LDA+U predicts that MgSe2Zn (P6_3mc) has a hole mass (harmonic mean over directions) of 0.335 m_e.
PBE+D3(BJ) gives F3IK4 (Pm-3m) a transverse speed of sound in a polycrystal of 2.182 km/s and an elastic Debye temperature of 237.0 K.